We ran rev-vdW-DF2 on the reaction Ta(NH3)Cp(CO)2* → Ta(NH2)Cp(CO)2* + H* on N-terminated ε-TaN(10-11) (remark: this method puts whole depositions too far uphill; a bond is so stretched that an adsorbate may be little more than its pieces; a pose with a barely broken bond is lower) and found that its reaction energy with each species adsorbed separately is -1.41 eV.